Computed values

Sc-Ta-Au compound ScTaAu8 in P4/m by HSE06 (remark: doubtful: it includes the strain energy of another functional's geometry) -> E_f -0.30 eV per atom
YCu2As2 in P-3m1 by r2SCAN -> E_f -0.74 eV per atom
cadmium zinc oxide (CdZn5O6) in P3m1 by r2SCAN -> E_f -1.55 eV per atom
Sn3S3Se2Te in P3m1 by rev-vdW-DF2 -> E_f -0.35 eV per atom
NiPt3S4 in Fmmm by TM -> E_f -0.33 eV per atom
yttrium molybdenum copper oxide (YMo4Cu3O12) in Im-3 by rMS-RPBEl (remark: doubtful: it includes the strain energy of another functional's geometry) -> E_f -1.44 eV per atom
Zr2HfSn2Se10 in P3m1 by MACE-MPA-0 (machine-learned potential) (remark: doubtful: it includes the strain energy of another functional's geometry) -> E_f -0.94 eV per atom
Sc2OS2 in P4/nmm by r2SCAN (remark: doubtful: it includes the strain energy of another functional's geometry) -> E_f -2.67 eV per atom
lithium iron nitride (Li4FeN2) in Immm by PET-OMat-S (machine-learned potential) -> E_f -0.33 eV per atom
Zr-Ga compound Zr2Ga3 in Cmcm by LDA (remark: doubtful: it includes the strain energy of another functional's geometry) -> E_f -0.62 eV per atom
Zr-Ta compound Zr5Ta in P-62m by PET-OMAD-S (machine-learned potential) -> E_f 0.08 eV per atom
Ta2W4C3N3 in P3m1 by r2SCAN -> E_f -0.48 eV per atom
sodium mercury indium sulfide (NaHg2InS4) in Cm by PBEsol -> E_f -0.48 eV per atom
Zr-Bi compound ZrBi2 in Pnma by PET-OMat-S (machine-learned potential) -> E_f -0.24 eV per atom
yttrium platinum germanide (YPt2Ge2) in I4/mmm by AM05 (remark: doubtful: it includes the strain energy of another functional's geometry) -> E_f -0.83 eV per atom
AgLiIn2Te4 in P1 by r2SCAN (remark: doubtful: it includes the strain energy of another functional's geometry) -> E_f -0.54 eV per atom
Nb4Li3 in P6/mmm by HSE06 -> E_f 0.44 eV per atom
CdSbSe2I in C2/m by SevenNet-0 (machine-learned potential) -> E_f -0.46 eV per atom
calcium lead iodide (Ca2PbI6) in P-31m by rev-vdW-DF2 -> E_f -1.62 eV per atom
potassium indium bromide (KInBr3) in R3 by r2SCAN+D3(BJ) (remark: doubtful: it includes the strain energy of another functional's geometry) -> E_f -1.51 eV per atom
In3Ga3AsN5 in Pm by r2SCAN+D3(BJ) -> E_f -0.22 eV per atom
Sr-Pt-Ag compound SrPtAg4 in P-6m2 by PBEsol -> E_f -0.26 eV per atom
Bi2Sb2Te3 in R-3m by HSE06 (remark: doubtful: it includes the strain energy of another functional's geometry) -> E_f -0.09 eV per atom
zirconium niobium tin sulfide (ZrNbSn2S8) in Pm by MS0 (remark: doubtful: it includes the strain energy of another functional's geometry) -> E_f -0.82 eV per atom
Ag-Ru compound AgRu in Pm-3m by PBEsol -> E_f 0.88 eV per atom
scandium bismuth oxide (ScBiO3) in C2/m by r2SCAN -> E_f -2.57 eV per atom
copper zinc lead selenide (Cu2ZnPbSe4) in I-42m by PBEsol -> E_f -0.29 eV per atom
Ga3Al3N4P2 in P3m1 by BEEF-vdW (remark: doubtful: it includes the strain energy of another functional's geometry) -> E_f -0.56 eV per atom
Cd3SnSSe3 in Cm by MACE-MPA-0 (machine-learned potential) -> E_f -0.48 eV per atom
strontium lead selenide (Sr4PbSe5) in I4/mmm by r2SCAN -> E_f -2.04 eV per atom
RbLi2SbCl6 in R-3 by WC (remark: doubtful: it includes the strain energy of another functional's geometry) -> E_f -1.54 eV per atom
B6P5As in Cm by r2SCAN -> E_f -0.42 eV per atom